Calculated properties

Within r2SCAN, SrAl<sub>2</sub>(SeO<sub>3</sub>)<sub>4</sub> [P-1, No. 2] is found to have a Sr-site V<sub>zz</sub> of 3.36 ×10²¹ V/m², a η of the EFG at Sr of 0.35, a size of the Sr NMR quadrupolar coupling C<sub>Q</sub> of 24.8 MHz and a highest Sr NQR frequency of 4.09 MHz.

Within r2SCAN, Ni2ZnIn2 [P-3m1] is found to have a Ni-site V<sub>zz</sub> of 0.14 ×10²¹ V/m², a η of the EFG at Ni of 0.00, a size of the Ni NMR quadrupolar coupling C<sub>Q</sub> of 0.536 MHz, a highest Ni NQR frequency of 0.268 MHz, a Zn-site V<sub>zz</sub> of 7.40 ×10²¹ V/m² and a η of the EFG at Zn of 0.00.

InNbB2O6 [Pmn21] was studied in r2SCAN, where its In-site V<sub>zz</sub> equals 3.88 ×10²¹ V/m², its η of the EFG at In equals 0.82, its size of the In NMR quadrupolar coupling C<sub>Q</sub> equals 72.3 MHz, its highest In NQR frequency equals 11.4 MHz, its Nb-site V<sub>zz</sub> equals -3.07 ×10²¹ V/m² and its η of the EFG at Nb equals 0.13.

Within r2SCAN, SrFeOSe [Cmc21] is found to have a Sr-site V<sub>zz</sub> of -5.49 ×10²¹ V/m², a η of the EFG at Sr of 1, a size of the Sr NMR quadrupolar coupling C<sub>Q</sub> of 40.5 MHz, a highest Sr NQR frequency of 6.17 MHz, a Fe-site V<sub>zz</sub> of 5.39 ×10²¹ V/m² and a η of the EFG at Fe of 0.61.